Computed values

When a Si vacancy near the interface of SiO2 on the polar faces of 4H-SiC (6.4 Å into the 4H-SiC from interface 2, the C face, (000-1), of 4H-SiC against SiO2, at a site bonded to 4 C) is calculated with HISS (remark: one site in one model; the defect moves or rebonds away from this site; the same calculation in HSE06 missed its lab check), the defect level (+2/+1) above E_V of 4H-SiC is 1.45 eV and the defect level (+1/-1) above E_V of 4H-SiC is 2.24 eV.